Computed values

- isolated neutral He–O atom pair, lowest electronic state found, spin-unrestricted: scalar-relativistic r²SCAN expectation value of the S² operator with the atoms 1.2 Å apart 0.00, expectation value of the S² operator with the atoms 1.3 Å apart 2.01, expectation value of the S² operator with the atoms 1.4 Å apart 2.01, expectation value of the S² operator with the atoms 1.5 Å apart 2.01, expectation value of the S² operator with the atoms 1.6 Å apart 2.01, expectation value of the S² operator with the atoms 1.8 Å apart 2.01